Calculated properties

Ag3In2GaO6 [C2/m] by PBEsol+D3(BJ) (remark: doubtful: it includes the strain energy of another functional's geometry) -> ΔE_mix vs. R3̄m AgInO₂ and R3̄m AgGaO₂ 11.02 meV atom⁻¹
Ag₃InGa₂O₆ [C2/m, No. 12] by HSE06 hybrid DFT (remark: doubtful: it includes the strain energy of another functional's geometry) -> ΔE_mix vs. R3̄m AgInO₂ and R3̄m AgGaO₂ 15.38 meV atom⁻¹